First-principles data

| compound | theory | axial ZFS parameter [MHz] | zero-field splitting parameter E [MHz] |
|---|---|---|---|
| NV⁻ in 3C-SiC with back C at (−1.1, −2, −2)% strain | PBE spin-spin tensor | 2128 | 449 |